| Crystal | Space group | Functional | Heat of formation [eV atom⁻¹] |
|---|---|---|---|
| Al2PBi | I-42d | DFT (r2SCAN) | -0.32 |